Computed values

With DFT-PBEsol, we obtain for Ge (space group P43212) (-1.5% biaxial strain in the (100) plane) an onset of strong absorption (10 per μm) of 0.966 eV, a reflectance at 589 nm of 65.49 %, a refractive index at 589 nm of 5.995, an extinction coefficient at 589 nm of 4.533, a refractive index at 193 nm of 0.754 and an extinction coefficient at 193 nm of 2.535. Experiment gives unstrained Ge (diamond, Fd-3m) a refractive index of 4.02 (298 K).
Calculations on chalcopyrite CdGeP2 (space group I-42d) (+1.6% biaxial strain in the (110) plane) with DFT-HSE06 yield an onset of strong absorption (10 per μm) of 2.533 eV, a reflectance at 589 nm of 31.49 %, a refractive index at 589 nm of 3.550, an extinction coefficient at 589 nm of 0.163, a refractive index at 193 nm of 1.947 and an extinction coefficient at 193 nm of 2.480. In experiments on unstrained CdGeP2 (chalcopyrite, I-42d), the refractive index is 3.15 (at 10600 nm).
With DFT-r2SCAN, we obtain for SrBi₂O₆ (space group P3̄1m) (+1% uniaxial strain along [11-20]) an onset of strong absorption (10 per μm) of 2.799 eV, a reflectance at 589 nm of 16.31 %, a refractive index at 589 nm of 2.351, an extinction coefficient at 589 nm of 0.083, a refractive index at 193 nm of 2.148 and an extinction coefficient at 193 nm of 0.611.
With DFT-r2SCAN, we obtain for GaAlSTeSe (space group P1) (-1% biaxial strain in the (100) plane) an onset of strong absorption (10 per μm) of 2.914 eV, a reflectance at 589 nm of 23.40 %, a refractive index at 589 nm of 2.874, an extinction coefficient at 589 nm of 0.000, a refractive index at 193 nm of 1.992 and an extinction coefficient at 193 nm of 2.216.
With sX-LDA, we obtain for PbSnO2 (space group Pmmn) an onset of strong absorption (10 per μm) of 0.830 eV, a reflectance at 589 nm of 19.55 %, a refractive index at 589 nm of 2.390, an extinction coefficient at 589 nm of 0.624, a refractive index at 193 nm of 1.682 and an extinction coefficient at 193 nm of 1.402.
Calculations on cinnabar-type mercury selenide (+1.2% shear strain between [11-20] and [1-100]) with TASK yield an onset of strong absorption (10 per μm) of 2.668 eV, a reflectance at 589 nm of 28.92 %, a refractive index at 589 nm of 3.324, an extinction coefficient at 589 nm of 0.097, a refractive index at 193 nm of 1.062 and an extinction coefficient at 193 nm of 1.375. In the lab, unstrained HgSe (F-43m) shows a refractive index of 3.46 (at 589 nm).
With DFT-r2SCAN, we obtain for BaZrGeO5 (space group C2/c) an onset of strong absorption (10 per μm) of 5.255 eV, a reflectance at 589 nm of 10.66 %, a refractive index at 589 nm of 1.970, an extinction coefficient at 589 nm of 0.000, a refractive index at 193 nm of 2.251 and an extinction coefficient at 193 nm of 1.062.
With DFT-r2SCAN, we obtain for CaLa₂ZrO₆ (space group R3̄) an onset of strong absorption (10 per μm) of 5.145 eV, a reflectance at 589 nm of 12.96 %, a refractive index at 589 nm of 2.125, an extinction coefficient at 589 nm of 0.000, a refractive index at 193 nm of 2.479 and an extinction coefficient at 193 nm of 1.223.
Calculations on Ba2BiSbO6 (space group Cm) with DFT-PBEsol yield an onset of strong absorption (10 per μm) of 1.641 eV, a reflectance at 589 nm of 20.48 %, a refractive index at 589 nm of 2.473, a refractive index at 193 nm of 2.157 and an extinction coefficient at 193 nm of 1.088.
Calculations on HfZr₃O₈ (space group I4̄2m) (+0.75% biaxial strain in the (100) plane) with DFT-PBEsol yield an onset of strong absorption (10 per μm) of 4.484 eV, a reflectance at 589 nm of 17.56 %, a refractive index at 589 nm of 2.442, an extinction coefficient at 589 nm of 0.000, a refractive index at 193 nm of 2.722 and an extinction coefficient at 193 nm of 1.060.
With DFT-HSE06, we obtain for MgCu₂SiTe₃S (space group Pc) an onset of strong absorption (10 per μm) of 2.673 eV, a reflectance at 589 nm of 27.89 %, a refractive index at 589 nm of 3.236, an extinction coefficient at 589 nm of 0.090, a refractive index at 193 nm of 2.230 and an extinction coefficient at 193 nm of 2.114.
With mBJ, we obtain for Pb₂SnO₄ (lead-tin yellow type I) (space group I4/mmm) (at 3 GPa) an onset of strong absorption (10 per μm) of 3.429 eV, a reflectance at 589 nm of 16.63 %, a refractive index at 589 nm of 2.377, an extinction coefficient at 589 nm of 0.000, a refractive index at 193 nm of 2.308 and an extinction coefficient at 193 nm of 1.446. As measured, Pb2SnO4 (lead-tin yellow type I, P42/mbc) at ambient pressure has a refractive index of 2.29 (at 589 nm).
Calculations on Sr₂AgO₂Cl (space group R3̄m) with DD-r2SCANH yield an onset of strong absorption (10 per μm) of 5.488 eV, a reflectance at 589 nm of 8.251 %, a refractive index at 589 nm of 1.806, an extinction coefficient at 589 nm of 0.000, a refractive index at 193 nm of 1.408 and an extinction coefficient at 193 nm of 0.733.
With DFT-r2SCAN, we obtain for orthorhombic CaZrO3 (space group Pnma) (+1.6% uniaxial strain along [010], other dimensions held) an onset of strong absorption (10 per μm) of 4.888 eV, a reflectance at 589 nm of 12.78 %, a refractive index at 589 nm of 2.113, an extinction coefficient at 589 nm of 0.000, a refractive index at 193 nm of 2.501 and an extinction coefficient at 193 nm of 1.313. Experiment gives unstrained CaZrO3 (orthorhombic perovskite, Pnma) a refractive index of 2.06 (at 589 nm, greatest principal value).
Calculations on NaScTe2 (space group R-3m) with GAM yield an onset of strong absorption (10 per μm) of 1.453 eV, a reflectance at 589 nm of 36.74 %, a refractive index at 589 nm of 3.282, an extinction coefficient at 589 nm of 1.555, a refractive index at 193 nm of 1.508 and an extinction coefficient at 193 nm of 1.548.
Calculations on Ba₃Ga₃Si₂SbO₁₄ (space group P321) with DFT-PBEsol yield an onset of strong absorption (10 per μm) of 4.437 eV, a reflectance at 589 nm of 10.14 %, a refractive index at 589 nm of 1.935, an extinction coefficient at 589 nm of 0.000, a refractive index at 193 nm of 2.352 and an extinction coefficient at 193 nm of 0.429.
With r2SCAN0, we obtain for SrVSbO₆ (space group P1̄) (P-1 order with 67% unlike pairs) an onset of strong absorption (10 per μm) of 4.807 eV, a reflectance at 589 nm of 10.66 %, a refractive index at 589 nm of 1.970, an extinction coefficient at 589 nm of 0.000, a refractive index at 193 nm of 2.183 and an extinction coefficient at 193 nm of 0.673.
With DFT-r2SCAN, we obtain for Li2CdSiS2Se2 (space group Fmm2) an onset of strong absorption (10 per μm) of 3.555 eV, a reflectance at 589 nm of 17.16 %, a refractive index at 589 nm of 2.415, an extinction coefficient at 589 nm of 0.000, a refractive index at 193 nm of 2.344 and an extinction coefficient at 193 nm of 1.319.
Calculations on HfZrMo₄O₁₆ (space group C2) (-0.5% biaxial strain in the (001) plane) with DFT-HSE06 yield an onset of strong absorption (10 per μm) of 4.715 eV, a reflectance at 589 nm of 14.74 %, a refractive index at 589 nm of 2.247, an extinction coefficient at 589 nm of 0.000, a refractive index at 193 nm of 2.411 and an extinction coefficient at 193 nm of 1.535.
Calculations on PbBF5 (space group Pmn21) with DFT-PBEsol yield an onset of strong absorption (10 per μm) of 5.510 eV, a reflectance at 589 nm of 7.313 %, a refractive index at 589 nm of 1.741, an extinction coefficient at 589 nm of 0.000, a refractive index at 193 nm of 1.989 and an extinction coefficient at 193 nm of 0.475.
Calculations on BaAl₂TiO₆ (space group R3̄) with DFT-HSE06 yield an onset of strong absorption (10 per μm) of 5.250 eV, a reflectance at 589 nm of 8.729 %, a refractive index at 589 nm of 1.839, an extinction coefficient at 589 nm of 0.000, a refractive index at 193 nm of 1.978 and an extinction coefficient at 193 nm of 0.430.
With DFT-HSE06, we obtain for MgO (magnesium oxide) (space group P3m1) (on the lattice of ZnO) an onset of strong absorption (10 per μm) of 5.650 eV, a reflectance at 589 nm of 5.678 %, a refractive index at 589 nm of 1.626, an extinction coefficient at 589 nm of 0.000, a refractive index at 193 nm of 1.855 and an extinction coefficient at 193 nm of 0.249. Experiment gives unstrained MgO (Fm-3m) a refractive index of 1.73 (at 589 nm).
With r2SCAN+D3(BJ), we obtain for BSe (boron monoselenide) (space group P3̄m1) an onset of strong absorption (10 per μm) of 3.594 eV, a reflectance at 589 nm of 22.88 %, a refractive index at 589 nm of 2.834, an extinction coefficient at 589 nm of 0.000, a refractive index at 193 nm of 3.057 and an extinction coefficient at 193 nm of 2.256.
Calculations on Sr₂SH₂ (space group P3̄m1) (+2.25% shear strain between [1-100] and [0001]) with DFT-r2SCAN yield an onset of strong absorption (10 per μm) of 3.614 eV, a reflectance at 589 nm of 12.46 %, a refractive index at 589 nm of 2.091, an extinction coefficient at 589 nm of 0.000, a refractive index at 193 nm of 2.177 and an extinction coefficient at 193 nm of 1.169.
Calculations on BeZn₃TeS₃ (space group Imm2) (Cm order with 42% unlike pairs) with mBEEF yield an onset of strong absorption (10 per μm) of 3.822 eV, a reflectance at 589 nm of 19.31 %, a refractive index at 589 nm of 2.568, an extinction coefficient at 589 nm of 0.009, a refractive index at 193 nm of 2.696 and an extinction coefficient at 193 nm of 2.376.
Calculations on GaAl₄P₄As (space group R3m) with DFT-HSE06 yield an onset of strong absorption (10 per μm) of 3.902 eV, a reflectance at 589 nm of 24.35 %, a refractive index at 589 nm of 2.948, an extinction coefficient at 589 nm of 0.000, a refractive index at 193 nm of 2.425 and an extinction coefficient at 193 nm of 3.016.
With DFT-PBEsol, we obtain for CrRuP (space group Pnma) (at 2.5 GPa) an onset of strong absorption (10 per μm) of 0.719 eV, a reflectance at 589 nm of 60.63 %, a refractive index at 589 nm of 4.061, an extinction coefficient at 589 nm of 3.956, a refractive index at 193 nm of 1.914 and an extinction coefficient at 193 nm of 2.119.
Calculations on K₃Ag₃SbAs (space group R3m) with HISS yield an onset of strong absorption (10 per μm) of 2.380 eV, a reflectance at 589 nm of 30.62 %, a refractive index at 589 nm of 3.468, an extinction coefficient at 589 nm of 0.179, a refractive index at 193 nm of 0.949 and an extinction coefficient at 193 nm of 1.382.
With DFT-PBEsol, we obtain for CsNbN₂ (space group Fd3̄m) an onset of strong absorption (10 per μm) of 2.006 eV, a reflectance at 589 nm of 33.48 %, a refractive index at 589 nm of 3.598, a refractive index at 193 nm of 2.144 and an extinction coefficient at 193 nm of 1.018.
With DFT-HSE06, we obtain for CaZrPb₂O₆ (space group F4̄3m) an onset of strong absorption (10 per μm) of 4.950 eV, a reflectance at 589 nm of 13.66 %, a refractive index at 589 nm of 2.172, an extinction coefficient at 589 nm of 0.000, a refractive index at 193 nm of 2.221 and an extinction coefficient at 193 nm of 1.299.
Calculations on Lu₂NbVO₈ (space group C2) (at 3 GPa) with DFT-PBEsol yield an onset of strong absorption (10 per μm) of 3.098 eV, a reflectance at 589 nm of 20.16 %, a refractive index at 589 nm of 2.630, an extinction coefficient at 589 nm of 0.000, a refractive index at 193 nm of 2.252 and an extinction coefficient at 193 nm of 1.155.
With r2SCAN+D3(BJ), we obtain for Se (space group P-1) (at 1 GPa) an onset of strong absorption (10 per μm) of 1.850 eV, a reflectance at 589 nm of 34.64 %, a refractive index at 589 nm of 3.644, an extinction coefficient at 589 nm of 0.857, a refractive index at 193 nm of 1.728 and an extinction coefficient at 193 nm of 1.178. As measured, Se (amorphous) at ambient pressure has a refractive index of 2.4 (constant over 2-10 um wavelength).